Simulation summary

formula & space group & functional & volume [Å³ per atom] \\
\hline
CaMnFeP2 & I-4m2 & PET-OMat-S (machine-learned potential) & 15 \\